Computed values

iron diantimonide [Pnnm, #58], (010) face, slab thickness = 16.1 Å by DFT (r2SCAN) (remark: doubtful) => work function Φ 4.78 eV